First-principles data

WC predicts that Mg2CuAg3 in R-3m, rhombohedral (remark: doubtful: the cell and its end members may not have kept one structure) has a mixing enthalpy with respect to Fd-3m MgCu2 and Fd-3m MgAg2 of 22.74 meV/atom. r2SCAN gives a (110)-oriented zinc-blende HgSe surface in F-43m, cubic (13.0 Å film) a surface energy per unit area of 0.2 J/m².